crystal, case, theory, remark, core-level Si 2p binding-energy shift (relative to the mean line inside the 4H-SiC without the defect) [eV]
SiO2 on a 4H-SiC(11-20) substrate, Si atom (bonded to 3 C at 1.88 Å and 1 Si at 2.15 Å; bonded to the added Si; 6.8 Å into the 4H-SiC from the interface) at Si on C's site (charge 0; 6.8 Å into the 4H-SiC from the interface) in a stack, HSE06 ΔSCF, atoms' shifts narrowly missed their lab check; one small model of the interface; the frozen core made Si's shifts 12% too large in test molecules, -0.69